According to DFT (r2SCAN), Gd$_{3}$GaO$_{6}$ (No. 36) has a V$_{zz}$ at the Ga nucleus of -4.36 ×10²¹ V/m², an EFG asymmetry parameter η at the Ga site of 0.39, a magnitude of the Ga quadrupole coupling constant of 18.0 MHz and a highest ν$_{NQR}$(Ga) of 9.23 MHz.
At the DFT (r2SCAN) level, double perovskite Ba$_{2}$CaTeO$_{6}$ shows a DOS effective mass m$_{d}$* of the conduction band of 0.49 m_e, a N$_{C}$ (300 K) of 8.5e+18 per cm³, a spacing of the two lowest CBs of 1.16 eV, an effective mass of a hole (m*$_{h}$) of 2.5 m_e, a valence band DOS mass of 7.9 m_e and a VB effective density of states at 300 K of 5.5e+20 per cm³.
According to r2SCAN+U, SrPaMo2O8 (I-4) has an effective mass of holes in the a–b plane of 3.8 m_e and an effective mass of holes in the c direction of 16 m_e.
According to DFT (r2SCAN), Pt2AgZn (R-3m) has a density of electronic states at ε$_{F}$ of 0.43 per eV per atom.
According to r2SCAN+rVV10 shifted to the HSE06 gap, Li$_{2}$S·5H$_{2}$O (No. 63) has an optical absorption edge at 1 μm⁻¹ (direct transitions only) of 5.43 eV, a theoretical optical absorption onset relative to E$_{g}$ of 0.07 eV, an optical absorption edge at 10 μm⁻¹ (direct transitions only) of 5.96 eV, an α$_{dir}$(589 nm) of 0.00 per μm and an ideal solar cell efficiency η (thickness L = 0.5 μm, direct absorption) of 0.0 %.
According to r2SCAN+rVV10, Tl2SrSe2 (R-3m) has a per-atom electron population of the occupied Tl(6s) states of 1.7, a normalized first moment of the occupied Tl 6s projected density of states about the VBM of -5.24 eV, a per-atom electron population of the occupied Tl(6p) states of 1.2, a per-atom electron population of the occupied Se(4p) states of 4.9 and a normalized first moment of the occupied Se 4p projected density of states about the VBM of -2.28 eV.
According to DFT (r2SCAN), La$_{3}$Ag$_{2}$In (No. 164) (remark: metallic, and in good metals electrons carry most of the heat) has a K/μ of 3.43, a longitudinal wave speed c$_{L}$ of 3.16 km/s, a shear sound velocity of 1.45 km/s, a Debye-averaged speed of sound of 1.63 km/s, a Debye characteristic temperature of 158 K and a minimum lattice thermal conductivity of 0.36 W m-1 K-1.
According to r2SCAN + SOC, Tl$_{2}$YScS$_{4}$ (No. 10) has a spin-splitting energy ΔE (VB) of 0.00 meV, a spin-splitting parameter α of the valence band of 0.00 eV Å, a spin splitting of the conduction band of 0.00 meV and a conduction band spin splitting parameter α$_{c}$ of 0.00 eV Å.
According to r2SCAN+U+rVV10, TlAgFeCl$_{5}$ (No. 15) has a per-atom electron population of the occupied Tl(6s) states of 2.0, a normalized first moment of the occupied Tl 6s projected density of states about the VBM of -3.80 eV, a per-atom electron population of the occupied Tl(6p) states of 0.7, a per-atom electron population of the occupied Ag(4d) states of 9.8, a normalized first moment of the occupied Ag 4d projected density of states about the VBM of -2.12 eV and a per-atom electron population of the occupied Fe(3d) states of 5.9.
According to DFT (r2SCAN), LaCuZn11 (C2/m) has a per-atom electron population of the occupied Zn(3d) states of 10 and a normalized first moment of the occupied Zn 3d projected density of states about E$_{F}$ of -7.63 eV.
At the DFT (r2SCAN) level, Ba$_{3}$Ag$_{2}$Ga$_{4}$ (No. 12) shows a worst-axis ρ$_{0λ}$ of 118 ×10⁻¹⁶ Ω m².
According to DFT (r2SCAN), barium iridate (BaIrO$_{3}$) (No. 63) has an average Ba Bader charge of 1.56 e, an average Ir Bader charge of 1.66 e and an average O Bader charge of -1.08 e.
At the DFT (r2SCAN) level, RhPSe (No. 31) shows an average Rh Bader charge of 0.15 e, an average P Bader charge of 0.13 e and an average Se Bader charge of -0.28 e.
At the DFT (r2SCAN) level, AcBiSnO$_{6}$ (No. 163) shows an energy spacing of the two uppermost valence bands of 0.00 eV.
According to DFT (r2SCAN), Na2TiGeS5 (Cmc2_1) has an energy spacing of the two uppermost valence bands of 0.00 eV.
At the DFT (r2SCAN) level, HfTiSb (No. 129) shows a Hf 5d projected DOS at the Fermi level (states/eV per Hf atom) of 0.68, a Ti 3d projected DOS at the Fermi level (states/eV per Ti atom) of 0.99, a Sb 5s projected DOS at the Fermi level (states/eV per Sb atom) of 0.006 and a Sb 5p projected DOS at the Fermi level (states/eV per Sb atom) of 0.044.